## RuPt2RhAl2 [P-4m2]
r2SCAN meta-GGA results
atomic volume: 16.8 A^3/atom

## Zn2MgO3 [I-4m2], -1% biaxial strain in the (001) plane
DFT (PBEsol) results
total energy per atom referenced to zero strain: 0.902 meV per atom
direction-averaged in-plane stress σ_ip (positive for tension): -1.010 GPa

## GaCuAg [P-6m2]
DFT (PBEsol) results
atomic volume: 14.5 A^3/atom

## Ca4GeTe5 [I4/mmm]
DD-RSH-CAM results
computed bandgap energy: 1.47 eV

## MoN2 [P-6m2], +2.25% biaxial strain in the (0001) plane
r2SCAN meta-GGA results
atomic volume: 9.8 A^3/atom

## CaMgSn [Pnma]
r2SCAN meta-GGA results
mean density of states in a window of roughly ±0.4 eV centred on E_F: 0.126 states/eV per atom
Voigt–Reuss–Hill shear modulus: 33.81 GPa
Young's modulus E in the Hill approximation: 80.97 GPa
polycrystalline Poisson's ratio ν (Hill average): 0.198
longitudinal wave velocity of the polycrystalline aggregate: 4.880 km/s
transverse acoustic velocity v_T in polycrystalline form: 2.996 km/s

## CaLi2Na2P2 [R-3m]
r2SCAN meta-GGA results
remark: doubtful
m_h* (harmonic average over directions): 0.468 m_e

## ordered Hf0.25Zr0.25Ti0.5N [Pmmm]
PET-MAD-S 1.6 (machine-learned potential) results
atomic volume: 10.9 A^3/atom

## OsB [I41md]
BEEF-vdW results
atomic volume: 10.5 A^3/atom

## Ag2ZnSiS4 [I-4]
DFT (PBEsol) results
computed bandgap energy: 1.57 eV
expt.: Ag2ZnSiS4 (monoclinic, Pc): band gap 3.28 eV (direct)

## Sc2Pd3Sn2 [R3m]
r2SCAN meta-GGA results
phonon-limited basal-plane resistivity at 300 K: 62.43 micro-ohm cm
ρ_c (phonon-limited, 300 K): 71.04 micro-ohm cm
λ: 0.706
average distance an electron travels between collisions at 300 K: 2.740 nm

## Co2PdNi3As3 [Amm2]
r2SCAN meta-GGA results
mean density of states in a window of roughly ±0.4 eV centred on E_F: 0.412 states/eV per atom
highest Γ-point phonon frequency of the simulation cell: 310.6 1/cm
CoNiAs–PdNiAs mixing energy (P-62m endmembers as reference): -5.721 meV per atom

## NaLi2P [R3m]
HSE06 hybrid DFT results
computed bandgap energy: 1.22 eV

## Zr4NiPd [P4/mmm]
TM results
mean density of states in a window of roughly ±0.2 eV centred on E_F: 0.827 states/eV per atom

## Ag2Sr2SeTeF2 [P4mm]
r2SCAN meta-GGA results
lowest optical phonon frequency at Γ (imaginary shown as negative): 46.85 1/cm

## PtCaBaO3 [C2/m]
MACE-MPA-0 (machine-learned potential) results
atomic volume: 16.0 A^3/atom